DFT results

Task: estimate the r²SCAN+rVV10 with HSE06 band edges result for Pb on Ge's site in Ge4SeS3 (P-1) (an ordered alloy, on the 2i site with 3 S neighbours at a mean 2.44 Å).
Answer: only stable charge 0.00 e

Task: estimate the r²SCAN+rVV10 with HSE06 band edges result for W on Sb's site in BiSbTe3 (P2/m) (an ordered alloy) (remark: a further charge may be stable; this method missed its lab check).
Answer: only stable charge 0.00 e

Q: What does DD-RSH-CAM give for an argon interstitial defect in 2H-molybdenum diselenide (remark: a lower state may be missing; this method missed its lab check)?
A: The only stable charge is 0.00 e.